Calculated properties

r2SCAN+rVV10//rev-vdW-DF2 predicts that atomic O adsorbed on Ru(10-15) precovered with 11.8 O per nm² (1.35 nm² cell) (remark: the same calculation in rev-vdW-DF2 missed its lab check on clean surfaces; the layer rearranges into a higher form than its reference, and a lower one may exist; the search may have missed a lower arrangement of the layer) has a formation energy relative to H2O(g) and H2(g) of 1.01 eV and a change in adsorbate binding energy from the clean surface (positive = weakened, negative = strengthened) of 1.84 eV. r²SCAN predicts that an O atom (bonded to 3 Ga; 3.12 Å from the defect) at an O vacancy holding one H (charge -1; as H on metal; the missing O was bonded to 3 Ga; nearest metals Ga at 1.8 Å, Ga at 1.8 Å, Ga at 2.5 Å, Ga at 3.4 Å and Ga at 3.7 Å) in a-GaZnO (Ga:Zn = 5:1) (remark: not checked against measurements; a learned potential made the glass; metals trap two of the electrons; without the cell's charged background, about 0.2 eV higher per unit of positive charge; with the core hole its sign may differ) has an initial-state O 1s core-level binding energy shift relative to the O average in the defect-free film of 0.38 eV and an initial-state oxygen 1s core-electron binding energy minus that of the same atom without the defect of -0.58 eV. DD-PBE0 predicts that N_O in amorphous Ga-Zn oxide (Ga:Zn = 1:1) (site average, E_F at the conduction-band edge, referenced to ½N2 and ½O2) (remark: a learned potential made the glass; not checked against measurements, and a related check on crystals missed) has an energy of formation for charge state +1 of 6.82 eV and an energy of formation for charge state -1 of 2.90 eV. B3LYP-D4/C-PCM predicts that the intermediate in the aqueous cleavage of the B-O bond of B(OH)2-OSi(OH)3 (a cluster model of borosilicate glass) by F⁻ (4 further explicit waters, etchant at 1 mol/L, associative path; at this point: adduct) has a B–O_LG distance (LG: leaving group) of 1.453 Å, a B–F bond distance (new bond) of 1.439 Å and a new bond–leaving group bond angle of 108 deg. LDA on PBEsol geometries predicts that antisite disorder in Nb3Al (space group Pm-3n) (long-range order parameter 0.75, where 1 is ordered and 0 random) has a density of states at the Fermi level of 1.0 states/(eV atom) and an energy per atom relative to the perfect crystal of 0.012 eV atom⁻¹. r²SCAN gives a Ga atom (bonded to 4 O; 3.56 Å from the defect) at an O vacancy holding two H (charge 0; as two H on metals; the missing O was bonded to 1 Ga and 3 Zn; nearest metals Ga at 1.6 Å, Zn at 2.1 Å, Zn at 2.2 Å, Zn at 2.7 Å and Zn at 3.4 Å) in amorphous 1:3:6 indium-gallium-zinc oxide (remark: not checked against measurements; a learned potential made the glass; with the core hole its sign may differ) an initial-state Ga 1s core-level binding energy shift relative to the Ga average in the defect-free film of -0.30 eV and an initial-state gallium 1s core-electron binding energy minus that of the same atom without the defect of -0.21 eV. one-shot HSE06 on r2SCAN+rVV10 orbitals and geometries gives a free-standing (011) film of 12 cation layers cut from polar orthorhombic (Pca21) Hf0.5Zr0.5O2 (polar axis c, Hf and Zr in alternate planes, with 3 H2O taken up on each face and 1 × (H⁺ taken off on the positive face and H⁺ added on the negative face) per 37 Å² cell) (remark: not checked against measurements; some molecules are loosely bound and turn easily; sensitive to the arrangement of H; the k-mesh can miss a band edge) a χ (bulk CBM, P⁺ surface) of 1.02 eV. HSE gives a defect pair of lithium incorporated on the gallium sublattice and germanium incorporated on the gallium sublattice (Li(Ga)–Ge(Ga)) in GaN (gallium nitride) (charge +1, spin 1, about C1 symmetry, nucleus: Ga with 4 N at 1.93 to 1.95 Å, 1.95 Å from the atom with the most spin) (remark: the isotropic part lacks core polarization) a ⁶⁹Ga A-tensor eigenvalue of least magnitude of -49.0 MHz, a ⁶⁹Ga A-tensor eigenvalue of intermediate magnitude of -50.3 MHz and a principal value of A(⁶⁹Ga) with the greatest magnitude of -51.6 MHz. HISS predicts that an O vacancy near the interface of SiO2 on the polar faces of Al0.25Ga0.75N (2.7 Å into the amorphous SiO2 from interface 2, the N face, (000-1), of Al0.25Ga0.75N against SiO2, at a site bonded to 2 Si) (remark: one site in one model; includes a wider rearrangement of the stack; not converged with the cell's size; the same calculation in HSE06 missed its lab check) has an ε(+2/0) − E_VBM, Al0.25Ga0.75N of 3.92 eV. DD-PBE0 on HSE06 geometries gives a defect pair of a hydrogen interstitial and a substitutional selenium impurity (H(i)–Se(Si)) in Si (silicon) (charge 0, spin 1/2, about C3v symmetry, nucleus: Se with 3 Si at 2.45 Å, part of the defect, 2.45 Å from the atom with the most spin) (remark: the cell is far too small for this state; the isotropic part lacks core polarization) an A_iso(⁷⁷Se) of 777 MHz and an anisotropic ⁷⁷Se hyperfine coupling constant b (A∥ = a + 2b) of 16.5 MHz. PBEsol + non-self-consistent spin-orbit coupling on rescaled r2SCAN geometries gives a free-standing (010) nanofilm (thickness 2.48 nm) of ZrSi2 (zirconium disilicide) (space group Cmcm, orthorhombic) (atomic layers: 16, termination: Si on Zr (both faces), unrelaxed first interlayer spacing: 2.14 Å, temperature: 300 K, current direction: [100]) (remark: not checked against measurements) a ballistic conductance per unit width G/W of 12.3 G₀/nm, a Sharvin conductance per unit cross section G_Sh/A of 0.387 ×10¹⁵ S/m², a ratio of ballistic conductance per cross-sectional area to that of the bulk of 1.14 and a ratio of electrical conductivity to that of the bulk for a common constant relaxation time of 0.905. HSE gives a Ga vacancy near the interface of pseudomorphic Al0.25Ga0.75N on GaN(0001) (3.5 Å into the Al0.25Ga0.75N from interface 2, the N face, (000-1), of GaN against Al0.25Ga0.75N, at a site bonded to 4 N) (remark: one site in one model; this method missed its lab check) a defect transition level above the valence band of GaN for charge 0 → -1, without lattice relaxation after the transition of 1.94 eV, a reorganization energy in the final charge state, q = 0 → -1 of 0.59 eV, a defect transition level above the valence band of GaN for charge -1 → 0, without lattice relaxation after the transition of 0.81 eV, a reorganization energy in the final charge state, q = -1 → 0 of 0.53 eV and a ΔQ between the relaxed geometries of charge states 0 and -1 of 2.0 amu^½ Å. a mean-field microkinetic model on optB88-vdW//rev-vdW-DF2 (worse than guessing on published processes) predicts that thermal ALD of TiN on N/Ti-terminated TiN(100) from Ti(CH3)2Cp2, then H2, then NH3 (doses: 10 Pa for 2 s then 100 Pa for 10 s then 100 Pa for 10 s, with 5 s purges) (remark: this model missed its lab check; the model lacks some of a nitride's states, so a lack of growth may be false; the model has no sink for the precursor's carbon, so any that stays limits growth; no growth of TiN; that may be false, as this functional puts deposition too far uphill) has a net areal density of N atoms added per cycle at 100 °C of 0.00 atoms/nm² and a net areal density of Ti atoms added per cycle at 100 °C of 0.00 atoms/nm². RPBE on r2SCAN geometries gives chromium incorporated on the tantalum sublattice (Cr(Ta)) in TaN (tantalum nitride) (space group P-62m, hexagonal) (lowest-energy inequivalent site) (remark: not checked against measurements; may not be converged with the cell's size) a dissolution energy of Cr with elemental bulk Cr and Ta as reference states of 1.58 eV. r2SCAN+rVV10 predicts that an antipolar Pbca ZrO2 (001) slab in vacuum (6 cation layers) (Miller indices referred to the 10.1 × 5.3 × 5.1 Å cell, unpassivated, 1 Si_Zr per 53 Å² surface cell, dopants in the middle layers) (remark: not checked against measurements) has a site-averaged silicon effective coordination number of 4.0, an average Si bond length of 1.659 Å, an average atoms-in-molecules (AIM) charge on silicon of 3.20 e and a change in bond vectors far from the dopant atoms (mean) of 0.09 Å. HSE predicts that a Si vacancy with added 2 H near the interface of Si4O5N2 on Si(001) (3.4 Å into the Si from interface 1) (remark: one site in one model; this method missed its lab check) has an isotropic Si-29 hyperfine coupling constant of the atom with the largest spin density, charge state -1 of -445.9 MHz. r2SCAN on HSE06 geometries predicts that a defect pair of nitrogen incorporated on the oxygen sublattice and calcium incorporated on the yttrium sublattice (N(O)–Ca(Y)) in bixbyite yttrium oxide (charge +1, spin 1/2, on the Y site with 6 O at a mean 2.28 Å, about C1 symmetry, nucleus: O with 1 N at 1.39 Å, 1 Ca at 2.32 Å and 2 Y at 2.44 to 2.52 Å, 1.39 Å from the atom with the most spin) (remark: in a test radical the isotropic part was over 25% off the all-electron value) has a ¹⁷O A_iso of -35.9 MHz and a ¹⁷O dipolar hyperfine coupling T (A∥ = a_iso + 2T) of -36.6 MHz. r²SCAN gives a vacant Ga site at the Sb-core 30° Shockley partial dislocation in GaSb (gallium antimonide) (space group F-43m, cubic) (Burgers vector 1/6⟨112⟩, line along ⟨110⟩, glide plane (111), core structure: glide set, with its core atoms paired along the line, one defect per 17.3 Å of line) (remark: this method missed its lab check in Si; includes the potential of a charged line, which depends on the cell) an E_b to the dislocation (E_b > 0 attractive), E_F at midgap, q_core = -2, q_bulk = -3 of 0.99 eV, a defect–dislocation interaction energy at defect charge q = -1, with attraction counted as positive of 0.98 eV, a defect–dislocation interaction energy at defect charge q = -2, with attraction counted as positive of 0.92 eV and a defect–dislocation interaction energy at defect charge q = -3, with attraction counted as positive of 0.82 eV. r²SCAN predicts that a Ga atom (bonded to 4 O; 3.00 Å from the defect) at interstitial H (charge +1; as a hydroxyl; nearest metals Ga at 2.4 Å, Zn at 2.5 Å, Zn at 2.6 Å, Ga at 2.7 Å and Ga at 3.0 Å) in a-GaZnO (Ga:Zn = 2:1) (remark: not checked against measurements; a learned potential made the glass; includes a lasting rearrangement of the glass; without the cell's charged background, about 0.2 eV higher per unit of positive charge; with the core hole its sign may differ) has an initial-state Ga 1s core-level binding energy shift relative to the Ga average in the defect-free film of -0.20 eV and an initial-state gallium 1s core-electron binding energy minus that of the same atom without the defect of -0.07 eV. r2SCAN+rVV10 predicts that the reaction Al(acac)2* + F* + Hacac(g) → Al(acac)3* + HF(g) at a top Al atom (originally bonded to 6 F) on (01-12) surface of α-AlF3 at its hexacoordinate site (simulation cell with a 1.92 nm² cross-section parallel to the surface) (remark: not checked against measurements; a state may be metastable; crowded by its periodic images) has a ligand-uptake reaction energy of 0.87 eV. transition-state theory on RPBE//r2SCAN+rVV10 predicts that the reaction HCl(g) → Cl* + H* (dissociative adsorption) at the two atoms of one dimer (bare As and bare As) on clean InAs(001)(2×4)-β2 (topmost dimer, cell area 2.96 nm²) (remark: r2SCAN+rVV10 missed its lab check on barriers) has a log rate (base 10, s⁻¹ per free site) with the gas at 1 Torr as the initial state, at 400 °C of -4.2, a log rate (base 10, s⁻¹ per free site) with the gas at 1 Torr as the initial state, at 550 °C of -2.8 and a log rate (base 10, s⁻¹ per free site) with the gas at 1 Torr as the initial state, at 700 °C of -1.8. RPBE//r2SCAN+rVV10 gives the reaction H(g) → H(surface) on bare GaAs(110) following hydrogen adsorption, 3.0 × 10¹⁴ cm⁻² H added (simulation cell with a 1.35 nm² cross-section parallel to the surface) (remark: r2SCAN+rVV10 missed its lab check on metals) a ΔE_r averaged over coverage from 0 to this value of -2.23 eV. r2SCAN with half a core hole predicts that an O atom (neighbours Ga at 1.86 Å (which has 4 O), Ga at 1.87 Å (3 O), In at 2.27 Å (6 O); 2.2 Å from the defect) at an O vacancy (charge 0; the missing O was bonded to 1 In and 2 Ga; nearest metals Ga at 1.2 Å, In at 2.2 Å, Ga at 2.6 Å, Ga at 2.8 Å and Ga at 3.5 Å) in a-InGaO (In:Ga = 1:2) (smeared by 1 eV, energy axis anchored to the peak position measured for ZnO) (remark: not checked against measurements; a learned potential made the glass) has a peak absorption cross section at the oxygen K edge (1st peak out of 4) of 1.05 Mb, an absolute height of the 2nd of 4 peaks in the oxygen K-edge absorption spectrum of 1.09 Mb, an O K-edge XAS peak height (absolute cross section, 3rd of 4 peaks) of 0.98 Mb and an O K-edge XAS peak cross-section (peak 4 of 4) of 0.83 Mb. r²SCAN gives one additional O atom incorporated in an amorphous TaB2 matrix (in one cell, at the most stable site, with nearby atoms B 1.43, Ta 2.07, Ta 2.12, Ta 2.31 Å away, without zero-point energy) (remark: not checked against measurements; a learned potential made the glass) a solution energy per atom at the energetically most favourable site, relative to spin-triplet O2(g) of -2.52 eV.